Calculated properties

Calculations on ZnSc2O4 (space group Fd-3m) with SevenNet-0 (machine-learned potential) (remark: without LO-TO splitting) yield a highest-frequency Γ mode without LO–TO splitting of 595 cm⁻¹.